We ran DD-RSH-CAM on interstitial lithium (Liᵢ) in Li₅TlO₄ (#137) (remark: further charges may be stable) and found that its (0/+) donor level above the valence band is 4.37 eV and its (0/+) donor level below the conduction band is 0.51 eV.
We ran r2SCAN on a (101̄0)-oriented RbCd(CO₃)F surface (#187) (outermost layer CdF, subsurface O and, on the other side, outermost layer Rb, subsurface 2 O) and found that its occupied surface-state energy relative to the VBM is 0.13 eV and its average isotropic surface stress (positive = tensile) is 0.7 N/m.
We ran r2SCAN on a (112̄0)-oriented YH₃ surface (#185) (outermost layer a half layer of H, subsurface 3 H) and found that its surface relaxation Δz of the outer H atoms (relative to the slab center, outward positive) is 0.05 angstrom.
We ran r2SCAN on a dilute Pd impurity in AlB2-type TaB₂ (remark: it replaces Ta; with a chemical potential of -1.32 eV for the replaced atom) and found that its impurity solution energy relative to its pure element is 1.28 eV.
When a (010)-oriented AlTaO₄ surface (#12) (outermost layer AlTaO₄, subsurface AlTaO₄) is calculated with r2SCAN, the theoretical forbidden gap width at the crystal surface is 3.90 eV.
When a missing rubidium atom (V(Rb)) in RbZn₂(BO₃)Cl₂ (#155) (in the growth environment that most promotes this defect) is calculated with r2SCAN with HSE06 band edges, the defect formation energy at the valence band maximum (q = +1) is 1.73 eV, the defect formation energy at the valence band maximum (q = 0) is 1.93 eV and the defect formation energy at the valence band maximum (q = -1) is 3.21 eV.
We ran r2SCAN on a (201)-oriented Ca₆Cu₂Sn₇ surface (#12) (outermost layer a half layer of Sn, subsurface Ca) and found that its vacuum work function is 3.11 eV.
We ran r2SCAN+rVV10 with HSE06 band edges on a sulfur atom occupying an oxygen lattice site (S(O)) in PtOF₂ (#29) and found that its (0/+) donor level above the valence band is 0.18 eV and its (0/+) donor level below the conduction band is 2.24 eV.
When copper vacancy migration in chalcopyrite CuBS₂ (ion charge: 1, path: the easiest) is calculated with HSE06 on a learned potential's paths, the migration energy is 0.78 eV.
When a thulium atom occupying a zinc lattice site (Tm(Zn)) in MgZnSe₂ (#26) (in the growth environment that most promotes this defect) is calculated with r2SCAN+rVV10 with HSE06 band edges, the formation energy with the Fermi level at midgap is 0.74 eV.
When a missing germanium atom (V(Ge)) in ternary skutterudite Ge₃Ir₂S₃ (Wyckoff position 18f (0.02, 0.18, 0.34)) is calculated with r2SCAN with HSE06 band edges, the full width at half maximum of the emission band at 300 K for electron capture at charge -1 is 0.20 eV.
We ran r2SCAN with HSE06 band edges on interstitial cobalt (Coᵢ) in Si (in the growth environment that most promotes this defect) and found that its formation energy with the Fermi level at midgap is 2.48 eV.
When the (001) surface of Sr2Cu(BO3)2 (P21/c) (ending in 2 O over SrB) is calculated with r2SCAN, the surface relaxation Δz of the outer O atoms (relative to the slab center, outward positive) is -0.03 angstrom.
We ran r2SCAN+rVV10 with HSE06 band edges on a missing sulfur atom (V(S)) in W₂SeS₃ (#6) (Wyckoff position 1b at (0.33, 0.5, 0.24), most favourable chemical potential limit for the defect) and found that its defect formation energy at the valence band maximum (q = 0) is 1.85 eV, its defect formation energy at the valence band maximum (q = -1) is 2.87 eV and its defect formation energy at the valence band maximum (q = -2) is 4.45 eV.
We ran r2SCAN+rVV10 on a (100)-oriented Bi₂AsS₂ surface (#12) (outermost layer S, subsurface Bi and As, from the bulk band edges) and found that its electron affinity is 4.73 eV.
We ran r2SCAN on a (133̄)-oriented Li₂SnS₃ surface (#15) (outermost layer Li₂SnS₃, subsurface Li₂SnS₃) and found that its γ_surf is 0.35 J/m².
When Cl on O's site in Al4SnO7 (Pmn21) (site 4b at 0.15 0.2 0.66) is calculated with r2SCAN with HSE06 band edges (remark: further charges may be stable), the E_ZPL (hole capture, initial charge 0) is 3.77 eV, the d_FC (hole capture, initial charge state 0) is 1.50 eV, the mean phonon energy of the q → q + 1 hole-capture transition with q = 0 is 49 meV, the lower limit of the Huang-Rhys parameter for hole capture at q = 0 is 30.7, the classical barrier for nonradiative hole capture in charge state 0 is 0.86 eV and the vertical emission energy for radiative hole capture by the 0 state is 2.27 eV.
We ran r2SCAN on CrP₄ (#15) and found that its average volume per atom is 15.5 Å3/atom.
We ran r2SCAN+rVV10 on a (001)-oriented Pb₉O₄Br₁₀ surface (#85) (outermost layer Br (out of 5 Br), subsurface a half layer of Br, 4 Br (out of 5 Br) and 4 Pb, from the bulk band edges) and found that its VBM depth below vacuum is 6.93 eV.
When Li on Sr's site in SrSc2F8 (C2/m) is calculated with r2SCAN with HSE06 band edges (remark: further charges may be stable), the (-/0) acceptor level above the valence band is 2.68 eV and the (-/0) acceptor level below the conduction band is 5.42 eV.
When a (112̄0)-oriented Zr₆NiGa₂ surface (#189) (outermost layer Zr, subsurface 2 Zr) is calculated with r2SCAN, the vacuum work function is 3.61 eV.
When a tin atom occupying a carbon lattice site (Sn(C)) in 4H-SiC (2b position, fractional coordinates 1/3, 2/3, 0.44) is calculated with DD-RSH-CAM, the full width at half maximum of the emission band at 300 K for electron capture at charge +1 is 0.44 eV.
When Li on Zn's site in InGaZnO4 (P2/m) (an ordered alloy) is calculated with HSE06, the total magnetic moment in charge state +1 is 2 μB, the total magnetic moment in charge state 0 is 1 μB and the total magnetic moment in charge state -1 is 0 μB.
When the (010) surface of SeO2 (P212121) (ending in Se over O, from the bulk band edges) is calculated with r2SCAN+rVV10, the VBM depth below vacuum is 6.99 eV.
We ran HSE06 on a fluorine atom occupying a selenium lattice site (F(Se)) in KCuZrSe₃ (#63) (Wyckoff position 8f (0, 0.38, 0.55)) (remark: further charges may be stable) and found that its (0/+) donor level above the valence band is 1.01 eV and its (0/+) donor level below the conduction band is 0.00 eV.
We ran r2SCAN on a (100)-oriented SrCaZnIn surface (#216) (outermost layer a half layer of SrCa, subsurface ZnIn) and found that its avg. surface energy γ_s is 0.84 J/m² and its average isotropic surface stress (positive = tensile) is 1.1 N/m.
We ran DD-RSH-CAM on interstitial O in B-Nb2O5 (C2/c) and found that its E_ZPL (hole capture, initial charge 0) is 2.58 eV, its d_FC (hole capture, initial charge state 0) is 1.48 eV, its vertical emission energy for radiative hole capture by the 0 state is 1.09 eV and its free-to-bound emission linewidth at 300 K (hole capture in charge state 0) is 0.83 eV.
When a random alloy of Ti3.75Sc1.25Si3 (P63/mcm) is calculated with r2SCAN, the average volume per atom is 16.3 Å3/atom.
When an arsenic atom occupying a germanium lattice site (As(Ge)) in Ge₂TeSe (#6) (Wyckoff position 1b at (0.46, 0.5, 0.47), most favourable chemical potential limit for the defect) is calculated with r2SCAN+rVV10 with HSE06 band edges (remark: further charges may be stable), the defect formation energy at the valence band maximum (q = +1) is 0.64 eV and the defect formation energy at the valence band maximum (q = -1) is 0.98 eV.
We ran r2SCAN on ScCuGe (#189) and found that its heat of formation is -0.71 eV/atom.
When a nickel atom occupying an aluminum lattice site (Ni(Al)) in AgAlSeS (#9) is calculated with r2SCAN with HSE06 band edges (remark: further charges may be stable), the (-/0) acceptor level above the valence band is 1.16 eV and the (-/0) acceptor level below the conduction band is 1.52 eV.
When the (010) surface of ScPd2Sn2 (Pmmn) (ending in ScPd2Sn2 over ScPd2Sn2) is calculated with r2SCAN, the surface relaxation Δz of the outer Sc atoms (relative to the slab center, outward positive) is -0.11 angstrom and the surface relaxation Δz of the outer Sn atoms (relative to the slab center, outward positive) is 0.05 angstrom.